formula, space group, system, method, remark, result
zircon-type hafnium orthosilicate, -, "Fe-on-Hf substitution (FeHf), charge +1, spin 7/2, about C1 symmetry, nucleus: O with 1 Si at 1.63 Å, 1 Fe at 2.03 Å and 1 Hf at 2.13 Å, 2.03 Å from the atom with the most spin", DD-PBE0 on HSE06 geometries, -, ¹⁷O hyperfine coupling (Axx + Ayy + Azz)/3 -8.14 MHz; ¹⁷O dipolar hyperfine coupling T (A∥ = a_iso + 2T) -2.78 MHz; ¹⁷O NQCC 3.09 MHz; net unpaired spin inside the atomic Voronoi polyhedron 0.123 electrons
alpha-aluminum oxide, -, "Hf-on-Al substitution complexed with the O vacancy (HfAl–VO), charge 0, spin 1/2, about C1 symmetry, nucleus: O with 4 Al at 1.85 to 2.02 Å, 3.27 Å from the atom with the most spin", HSE06, -, ¹⁷O hyperfine coupling (Axx + Ayy + Azz)/3 -29.7 MHz; ¹⁷O dipolar hyperfine coupling T (A∥ = a_iso + 2T) -4.97 MHz; ¹⁷O NQCC 2.29 MHz; electric field gradient asymmetry parameter 0.53; net unpaired spin inside the atomic Voronoi polyhedron 0.043 electrons; local s-channel spin population (PAW-sphere projection) 0.003 electrons
monoclinic zirconium dioxide, P2₁/c, "Os-on-Zr substitution (OsZr), charge +3, spin 1/2, about C1 symmetry, nucleus: O with 1 Os at 1.94 Å and 3 Zr at 2.25 to 2.41 Å, 1.94 Å from the atom with the most spin", HSE06, -, ¹⁷O hyperfine coupling (Axx + Ayy + Azz)/3 -3.56 MHz; ¹⁷O dipolar hyperfine coupling T (A∥ = a_iso + 2T) -10.4 MHz; ¹⁷O NQCC -6.43 MHz; electric field gradient asymmetry parameter 0.53; net unpaired spin inside the atomic Voronoi polyhedron 0.049 electrons; local s-channel spin population (PAW-sphere projection) 0.001 electrons
B1 magnesia, -, "Ti-on-Mg substitution (TiMg), charge +1, spin 1/2, about D4h symmetry, nucleus: O with 6 Mg at 2.08 to 2.11 Å, 4.7 Å from the atom with the most spin, mean of 8 alike", r²SCAN on HSE06 geometries, in a test radical the isotropic part was over 25% off the all-electron value, ¹⁷O hyperfine coupling (Axx + Ayy + Azz)/3 -0.62 MHz; ¹⁷O dipolar hyperfine coupling T (A∥ = a_iso + 2T) -0.18 MHz
monoclinic hafnia, -, "La-on-Hf substitution complexed with a W-on-Hf substitution (LaHf–WHf), charge +2, spin 1/2, about C1 symmetry, nucleus: O with 1 O at 2.09 Å and 4 Hf at 2.19 to 2.56 Å, with the most spin", PBEsol on HSE06 geometries, -, ¹⁷O hyperfine coupling (Axx + Ayy + Azz)/3 -50.4 MHz; ¹⁷O dipolar hyperfine coupling T (A∥ = a_iso + 2T) -68.2 MHz; ¹⁷O NQCC -5.93 MHz; net unpaired spin inside the atomic Voronoi polyhedron 0.432 electrons
HZO, Pc, "Ga-on-Hf substitution complexed with a N-on-O substitution (GaHf–NO), polar orthorhombic phase, Hf and Zr in alternate (001) planes, charge +3, spin 1/2, on the O site with 1 Hf and 2 Zr at a mean 2.11 Å, about C1 symmetry, nucleus: O with 1 N at 1.35 Å, 1 Hf at 2.16 Å and 1 Zr at 2.36 Å, 1.35 Å from the atom with the most spin", r²SCAN on HSE06 geometries, in a test radical the isotropic part was over 25% off the all-electron value, ¹⁷O hyperfine coupling (Axx + Ayy + Azz)/3 -16.9 MHz; ¹⁷O dipolar hyperfine coupling T (A∥ = a_iso + 2T) -21.8 MHz
rutile GeO2, P42/mnm, "Tc on Ge's site, charge 0, spin 3/2, about D2h symmetry, nucleus: O with 3 Ge at 1.88 to 1.91 Å, 3.93 Å from the atom with the most spin, mean of 8 alike", PBEsol on HSE06 geometries, -, ¹⁷O hyperfine coupling (Axx + Ayy + Azz)/3 -0.95 MHz; ¹⁷O dipolar hyperfine coupling T (A∥ = a_iso + 2T) -0.30 MHz; ¹⁷O NQCC 7.78 MHz; net unpaired spin inside the atomic Voronoi polyhedron 0.003 electrons
wurtzite zinc(II) oxide, P6₃mc, "Ag-on-Zn substitution complexed with the Zn vacancy (AgZn–VZn), charge +1, spin 1, about C1 symmetry, nucleus: O with 3 Zn at 2.01 Å, with the most spin", r²SCAN on HSE06 geometries, the ground state is unsure; in a test radical the isotropic part was over 25% off the all-electron value, ¹⁷O hyperfine coupling (Axx + Ayy + Azz)/3 -36.5 MHz; ¹⁷O dipolar hyperfine coupling T (A∥ = a_iso + 2T) -43.0 MHz
monoclinic gallium(III) oxide, -, "F-on-O substitution complexed with a Li-on-Ga substitution (FO–LiGa), charge 0, spin 1/2, on the Ga site with 4 O at a mean 1.84 Å and the O site with 3 Ga at a mean 1.91 Å, about C1 symmetry, nucleus: O with 2 Ga at 1.89 to 2.02 Å and 1 Li at 1.95 Å, with the most spin", HSE06, -, ¹⁷O hyperfine coupling (Axx + Ayy + Azz)/3 -58.6 MHz; ¹⁷O dipolar hyperfine coupling T (A∥ = a_iso + 2T) -128 MHz; ¹⁷O NQCC -12.7 MHz; electric field gradient asymmetry parameter 0.51; net unpaired spin inside the atomic Voronoi polyhedron 0.839 electrons; local s-channel spin population (PAW-sphere projection) 0.013 electrons
cubic yttria, Ia3̄, "Al-on-Y substitution complexed with a Si-on-Y substitution (AlY–SiY), charge 0, spin 1/2, on the Y site with 6 O at a mean 2.28 Å and the Y site with 6 O at a mean 2.28 Å, about C1 symmetry, nucleus: O with 1 Si at 1.66 Å and 3 Y at 2.47 to 2.79 Å, 2.72 Å from the atom with the most spin", PBEsol on HSE06 geometries, this charge is never the stable one, ¹⁷O hyperfine coupling (Axx + Ayy + Azz)/3 -34.3 MHz; ¹⁷O dipolar hyperfine coupling T (A∥ = a_iso + 2T) -1.36 MHz; ¹⁷O NQCC -3.70 MHz; net unpaired spin inside the atomic Voronoi polyhedron 0.045 electrons
cassiterite (stannic oxide), -, "In-on-Sn substitution complexed with H in an interstitial position (In(Sn)–Hᵢ), charge +1, spin 1/2, about C1 symmetry, nucleus: O with 2 Sn at 2.17 to 2.18 Å and 1 In at 2.30 Å, with the most spin", r²SCAN on HSE06 geometries, in a test radical the isotropic part was over 25% off the all-electron value, ¹⁷O hyperfine coupling (Axx + Ayy + Azz)/3 -78.2 MHz; ¹⁷O dipolar hyperfine coupling T (A∥ = a_iso + 2T) -100 MHz
rutile TiO2, P42/mnm, "Ni on Ti's site, charge -1, spin 1/2, about C2h symmetry, nucleus: O with 2 Ti at 1.87 to 2.02 Å and 1 Ni at 1.91 Å, 1.91 Å from the atom with the most spin, mean of 4 alike", HSE06, -, ¹⁷O hyperfine coupling (Axx + Ayy + Azz)/3 -8.58 MHz; ¹⁷O dipolar hyperfine coupling T (A∥ = a_iso + 2T) 3.97 MHz; ¹⁷O NQCC -5.38 MHz; electric field gradient asymmetry parameter 0.50; net unpaired spin inside the atomic Voronoi polyhedron -0.033 electrons; local s-channel spin population (PAW-sphere projection) 0.001 electrons